| crystal | case | theory | remark | result |
|---|---|---|---|---|
| SiH3SiH2 on N(CH3)2-precovered Mo(110) (2.7 N(CH3)2/nm²) | 1.12 nm² cell | optB88-vdW//rev-vdW-DF2 | the same calculation in rev-vdW-DF2 missed its lab check on clean surfaces; the layer rearranges into a higher form than its reference, and a lower one may exist; an adsorbate has partly split; an adsorbed state may be short-lived | formation energy (against SiH4(g) and H2(g)) -2.63 eV; change in adsorption energy from the clean surface (positive if weaker) -0.53 eV |
| bare amorphous Al2O3 | reaction Al* + 3 Hacnac(g) → Al vacancy holding 3 H + Al(acnac)3(g) (acnac = 4-iminopent-2-en-2-olate) at a top Al atom (originally bonded to 3 O), 1.11 nm² cell | HSE06-D3(BJ)//r2SCAN+rVV10 | r2SCAN+rVV10 missed its lab check on which materials etch; one patch of a glass that a learned potential made | overall reaction energy per atom removed -2.91 eV |
| gas-phase dissociative electron attachment e⁻ + ZrCpCl → ZrCl + Cp⁻ | - | CCSD(T)//ωB97X-D3(BJ) | not checked against measurements; a ground state's spin is unsure | thermochemical threshold energy at 0 K 3.40 eV |
| layered hexagonal (held flat) GaN with Zr on 12.5% of the cation sites and compensating vacancies on 4.17% of the cation sites | stress-free, one quasi-random Ga40Zr6N48 cell | LDA | not checked against measurements | energy relative to the wurtzite phase 300.5 meV per formula unit |
| bare Cu(111) | ordered monolayer of the phosphonic acid C6H7O3P (R-PO(OH)2 → RPO3H* + ½ H2, R = phenyl), 5.21 molecules per nm², 2 per cell | rev-vdW-DF2 | - | mean number of bonds to the surface 2 per molecule; mean bond length from the molecule's O to the surface's Cu 2.01 Å |
| OH-terminated amorphous SiO2 (4.1 OH nm⁻²) | reaction [C6H4N3]* + HfCp(NMe2)3 → NMe2* + [C6H4N3]Hf(C5H5)(NMe2)2 (HfCp(NMe2)3 = (cyclopentadienyl)tris(dimethylamido)hafnium) at a full inhibitor layer of benzotriazole (bound by benzotriazole + OH* → C6H4N3* + H2O; 2.1 per nm²), 1.45 nm² cell, gas at 10 Pa | transition-state theory on HSE06-D3(BJ)//r2SCAN+rVV10 | not checked against measurements; an unconfirmed saddle; one patch of a glass that a learned potential made; the slab has a lower form; with estimated vibrations | log10 of the rate constant of the reaction from the adsorbed state in s⁻¹ (250 °C) -2.7 |
| gas-phase reaction VO(OiPr)3 + HF → VOF(OiPr)2 + iPrOH | - | ωB97M(2)//PBE0-D3(BJ) | not checked against measurements | reaction enthalpy at 298 K -16.3 kJ/mol |
| gas-phase reaction Al(iPr)Cl2 → AlHCl2 + propene | - | CCSD(T)//PBE0-D3(BJ) | not checked against measurements | reaction enthalpy at 298 K 105.1 kJ/mol |
| monoclinic HfO2(-111) with hydroxyl coverages of 2.3 OH/nm² (terminal) and 2.3 OH/nm² (bridging) | reaction O-H* + Ir(acac)3 → O-Ir(acac)2* + Hacac (first ligand exchange), 1.31 nm² cell | r2SCAN+rVV10 | a structure isn't fully relaxed | zero-point correction to the reaction energy (from the separated reactants to the separated products) -0.02 eV |
| low-density amorphous InGaZnO4 (5.24 g/cm³) | O atom (bonded to 2 Ga and 1 Zn; 2.35 Å from the defect) at an O vacancy holding two H (charge +2; as one H on metal and a hydroxyl; the missing O was bonded to 2 In and 1 Ga; nearest metals Ga at 1.8 Å, In at 2.3 Å, In at 2.4 Å, Ga at 3.2 Å and In at 3.4 Å) | LAK on r2SCAN geometries | such values missed their lab check; a learned potential made the glass | quadrupole coupling C_Q of ¹⁷O 4.67 MHz |
| protonolysis reaction SiH2I2(g) + HCOOH(g) → SiHI2OCHO(g) + H2(g) | - | ωB97X-D3(BJ) | - | reaction entropy at 298 K and 1 bar -47.6 J/(mol K); zero-point contribution to the reaction enthalpy -19.1 kJ/mol |
| gas-phase dissociation BMeF2 → BF2 + CH3 | - | r2SCAN-D4//ωB97X-D3(BJ) | not checked against measurements | bond dissociation energy at 0 K 4.35 eV |